How well do first-principles methods describe PaC2 (I4/mmm)?

### Lattice constant a
| source | value | notes |
|---|---|---|
| r2SCAN | 3.623 Å | calculated |
| expt. | 3.61 Å | tetragonal |

### Lattice constant c
| source | value | notes |
|---|---|---|
| r2SCAN | 6.095 Å | calculated |
| expt. | 6.11 Å | tetragonal |